OFR2 gives substitutional Hf on the Zr site in tetragonal Pd6ZrSc [P4/mmm, #123] (1 in 4) (remark: doubtful) a DOS within ~0.4 eV of EF of 0.367 states/eV per atom. PBEsol predicts that the (100) monoclinic CoI2O6 surface [P2_1, #4] (10.8 Å film) has an IP of 4.97 eV. mTASK gives substitutional Sb on the Sn site (site 1 of 2) in trigonal SnZrS3Se [P3m1, #156] (1 in 6) (remark: doubtful) a total spin moment per cell of 0.125 Bohr magnetons and a maximum site-projected spin moment of 0.024 Bohr magnetons. PBEsol gives substitutional Se on the Te site (site 1 of 2) in monoclinic Sn5Te6 [C2/m, #12] (1 in 18) a substitution energy of -0.26 eV. PBEsol predicts that a neutral Cu-on-Si antisite in tetragonal Cu6CaSi2 [P4/mmm, #123] (36-atom cell, from the pure elements) (remark: doubtful) has an E_form of 1.17 eV. r2SCAN gives monoclinic Ga4YLaCa2Si2Ge2 [C2/m, #12] a DOS within ~0.4 eV of EF of 0.336 states/eV per atom and an excess enthalpy over a mechanical mixture of C2/m Ca2LaYGa4Si4 and C2/m Ca2LaYGa4Ge4 of 3.523 meV atom⁻¹. MACE-MPA-0 (machine-learned potential) gives monoclinic Sn2Ge4TeS5 [Pm, #6] (remark: doubtful: it relaxed to a cell whose proportions differ from the given one's by over 8%) a G_Hill of 9.22 GPa, a Hill Young's modulus EH of 23.07 GPa, a highest Γ-point phonon frequency of the simulation cell of 267.2 1/cm, an excess enthalpy over a mechanical mixture of P21/m SnGe2Te3 and P21/m SnGe2S3 of 25.32 meV atom⁻¹, a Poisson's ratio (Hill) of 0.252 and an isotropic aggregate VP of 2.521 km/s. r2SCAN gives the (10-10) hexagonal Al6Sc2Y surface [P6/mmm, #191] (13.4 Å film) a WF of 4.46 eV.